Calculations on Mo2ZrSiC4 (space group #156) with GGA-PBEsol yield a density of states within about 0.4 eV of the Fermi level of 0.384 states/eV per atom.
With r²SCAN, we obtain for a substitutional Zn impurity at the Al site (ZnAl) (13-fold site) in Al16Ir7Ti6 (space group #225) (1 in 16) a lattice constant a of 12.08 Å, a mean distance from the doped site to its 13 nearest neighbours of 2.847 Å and a change in volume per atom of -0.040 %.
Calculations on a substitutional Hf impurity at the Pd site (HfPd) in CoPdO2 delafossite (1 in 7) with LDA (remark: doubtful: it includes the strain energy of another functional's geometry) yield a substitution energy of -3.61 eV.
Calculations on a substitutional F impurity at the B site (FB) in AlMoB4 (space group #71) (1 in 16) with r²SCAN yield a lattice constant a of 2.990 Å, a lattice constant b of 5.221 Å, a lattice constant c of 6.804 Å, a mean distance from the doped site to its 3 nearest neighbours of 1.768 Å and a change in volume per atom of 3.410 %.
Calculations on a (010) slab of Mo8W3Nb (space group #65) (14.1 Å film) with r²SCAN yield a surface energy of 3.68 J/m2.
With HSE, we obtain for Cr4AlGeC2 (space group P-6m2) (remark: doubtful: it includes the strain energy of another functional's geometry) a formation energy of 0.41 eV/atom.
Calculations on a substitutional Sn impurity at the Nb site (SnNb) in Nb3Te4 (space group #176) (1 in 12) with GGA-PBEsol yield a substitution energy of 2.33 eV.
With HISS, we obtain for the (110) surface of Ir2AuZn3 (space group P4/mmm) (8.7 Å film) a computed band gap of 0.00 eV.